compound  symmetry  system  theory  remark  result
GaInN$_2$  P3m1  biaxially strained by +3% in the (11$\bar{2}$0) plane  GFN1-xTB (tight binding)  -  strain energy 12.86 meV atom⁻¹; half-trace of the in-plane stress tensor (compression negative) 4.480 GPa
BaBi$_2$Mn$_2$  I4/mmm  biaxially strained by +3.6% in the (100) plane  SevenNet-l3i5 (machine-learned potential)  -  strain energy 10.66 meV atom⁻¹; half-trace of the in-plane stress tensor (compression negative) 1.667 GPa
Co$_3$NiSi$_8$  Pmmm  +3% uniaxial strain parallel to [100]  PET-OMat-S (machine-learned potential)  -  strain energy 6.056 meV atom⁻¹; tension-positive uniaxial stress 5.214 GPa
stannite-type copper zinc tin selenide  -  biaxially strained by -1.6% in the (001) plane  PET-MAD-S 1.6 (machine-learned potential)  -  strain energy 2.617 meV atom⁻¹; half-trace of the in-plane stress tensor (compression negative) -1.152 GPa
AsPTa$_2$  Imm2  biaxially strained by -0.8% in the (100) plane  GGA-PBEsol  -  strain energy 2.209 meV atom⁻¹; half-trace of the in-plane stress tensor (compression negative) -2.694 GPa
Ba2TiSnO6  Amm2  +1.6% uniaxial strain along [001]  PET-MAD-S 1.6 (machine-learned potential)  -  strain energy 2.153 meV atom⁻¹; tension-positive uniaxial stress 3.147 GPa
GaInO$_3$  R3c  biaxially strained by +3% in the (11$\bar{2}$0) plane  PW91  -  strain energy 14.33 meV atom⁻¹; half-trace of the in-plane stress tensor (compression negative) 6.199 GPa
Cr$_3$Ge  Pm$\bar{3}$m  biaxially strained by -1.5% in the (111) plane  MACE-MPA-0 (machine-learned potential)  -  strain energy 5.419 meV atom⁻¹; half-trace of the in-plane stress tensor (compression negative) -4.876 GPa
PtNiSi2  Pmc21  +4.5% shear strain between [100] and [010]  PET-OMAD-S (machine-learned potential)  -  strain energy 8.383 meV atom⁻¹; τ 4.460 GPa
Mo3InSe3  P63/m  +3% uniaxial strain along [11-20], other dimensions held  PET-OMat-S (machine-learned potential)  -  strain energy 1.724 meV atom⁻¹; tension-positive uniaxial stress 0.761 GPa
GeO$_5$SrTi  P2$_1$/c  biaxially strained by +1.2% in the (001) plane  rigid-ion Morse (force field)  doubtful  strain energy 2.363 meV atom⁻¹; half-trace of the in-plane stress tensor (compression negative) 2.395 GPa
GeSi$_3$  P2/m  biaxially strained by +1.6% in the (001) plane  Tersoff (force field)  -  strain energy 6.062 meV atom⁻¹; half-trace of the in-plane stress tensor (compression negative) 2.881 GPa